LDA predicts that KRbInCuCl₆ (space group F-43m, no. 216) (1 + 1 superlattice) (remark: doubtful: it includes the strain energy of another functional's geometry) has a formation energy of -1.5 eV per atom.